DFT results

1. triclinic Al2Ga3 (P-1, no. 2): r2SCAN Ga 4s orbital occupancy per atom 1.2, band center ε_4s − EF of occupied Ga states -5.55 eV, Ga 4p orbital occupancy per atom 2.0, band center ε_4p − EF of occupied Ga states -4.37 eV, Al 3p orbital occupancy per atom 1.9, band center ε_3p − EF of occupied Al states -4.78 eV
2. tetragonal GaPd4Mn3 (I4/mmm, no. 139): r2SCAN Ga 4p orbital occupancy per atom 2.5, band center ε_4p − EF of occupied Ga states -3.83 eV
3. tetragonal SnInAu2La (P4/nmm, no. 129): r2SCAN La 5d orbital occupancy per atom 2.1, band center ε_5d − EF of occupied La states -2.21 eV, La 4f orbital occupancy per atom 0.2, band center ε_4f − EF of occupied La states -1.62 eV, Au 5d orbital occupancy per atom 9.6, band center ε_5d − EF of occupied Au states -5.05 eV
4. cubic Mn2CuSe2S2 (F-43m, no. 216): r2SCAN Cu 3d orbital occupancy per atom 9.6, band center ε_3d − EF of occupied Cu states -2.52 eV, Mn 3d orbital occupancy per atom 5.3, band center ε_3d − EF of occupied Mn states -3.65 eV, Se 4p orbital occupancy per atom 4.7, band center ε_4p − EF of occupied Se states -3.53 eV
5. CsNaMnBr4 (P21/m): r2SCAN+U+rVV10 Cs 5p orbital occupancy per atom 6.0, VBM-referenced center of mass of the occupied Cs 5p partial DOS -7.06 eV, Mn 3d orbital occupancy per atom 5.2, VBM-referenced center of mass of the occupied Mn 3d partial DOS -2.92 eV, Br 4p orbital occupancy per atom 5.7, VBM-referenced center of mass of the occupied Br 4p partial DOS -1.58 eV
6. orthorhombic MoNpO4 (Cmmm, no. 65): r2SCAN+U O 2p orbital occupancy per atom 4.7, VBM-referenced center of mass of the occupied O 2p partial DOS -4.18 eV
7. UBe13 (Fm-3c): r2SCAN U 6d orbital occupancy per atom 2.7, band center ε_6d − EF of occupied U states -2.80 eV, U 5f orbital occupancy per atom 2.7, band center ε_5f − EF of occupied U states -0.50 eV
8. rhombohedral Pt2Ba3O9 (R-3c, no. 167): r2SCAN Ba 5p orbital occupancy per atom 5.9, band center ε_5p − EF of occupied Ba states -11.22 eV, Pt 5d orbital occupancy per atom 7.2, band center ε_5d − EF of occupied Pt states -5.20 eV, O 2p orbital occupancy per atom 4.9, band center ε_2p − EF of occupied O states -2.90 eV
9. tetragonal TiS2 (I4/m, no. 87): r2SCAN Ti 3d orbital occupancy per atom 2.6, S 3p orbital occupancy per atom 4.6, VBM-referenced center of mass of the occupied S 3p partial DOS -2.71 eV
10. tetragonal IrTa4 (I4/m, no. 87): r2SCAN Ta 5d orbital occupancy per atom 4.0, band center ε_5d − EF of occupied Ta states -2.36 eV, Ir 5d orbital occupancy per atom 7.8, band center ε_5d − EF of occupied Ir states -3.76 eV
11. orthorhombic AlGaSe3 (Cmc21, no. 36): r2SCAN+rVV10 Ga 4s orbital occupancy per atom 1.0, VBM-referenced center of mass of the occupied Ga 4s partial DOS -6.93 eV, Ga 4p orbital occupancy per atom 1.7, Al 3p orbital occupancy per atom 1.7, Se 4p orbital occupancy per atom 4.5, VBM-referenced center of mass of the occupied Se 4p partial DOS -2.41 eV
12. monoclinic Pb2InP3O11 (P21/c, no. 14): r2SCAN Pb 6s orbital occupancy per atom 1.9, VBM-referenced center of mass of the occupied Pb 6s partial DOS -4.65 eV, Pb 6p orbital occupancy per atom 0.8, VBM-referenced center of mass of the occupied Pb 6p partial DOS -3.34 eV, In 5s orbital occupancy per atom 0.5, VBM-referenced center of mass of the occupied In 5s partial DOS -6.46 eV
13. monoclinic Cd2MgCs2Te4 (C2/m, no. 12): r2SCAN+rVV10 Te 5p orbital occupancy per atom 5.2, VBM-referenced center of mass of the occupied Te 5p partial DOS -1.64 eV
14. orthorhombic Au4Rh3La2 (Fmmm, no. 69): r2SCAN La 5d orbital occupancy per atom 2.2, band center ε_5d − EF of occupied La states -3.05 eV, La 4f orbital occupancy per atom 0.2, band center ε_4f − EF of occupied La states -2.32 eV, Rh 4d orbital occupancy per atom 8.3, band center ε_4d − EF of occupied Rh states -2.32 eV
15. orthorhombic GaZn5Y6 (Cmmm, no. 65): r2SCAN Y 4d orbital occupancy per atom 2.4, band center ε_4d − EF of occupied Y states -1.78 eV, Zn 3d orbital occupancy per atom 9.9, band center ε_3d − EF of occupied Zn states -7.20 eV, Ga 4s orbital occupancy per atom 1.2, band center ε_4s − EF of occupied Ga states -6.31 eV
16. orthorhombic Ga2Ag10Ba (Fmmm, no. 69): r2SCAN Ba 5p orbital occupancy per atom 6.0, band center ε_5p − EF of occupied Ba states -13.86 eV, Ag 4d orbital occupancy per atom 9.9, band center ε_4d − EF of occupied Ag states -4.98 eV, Ga 4s orbital occupancy per atom 1.3, band center ε_4s − EF of occupied Ga states -6.66 eV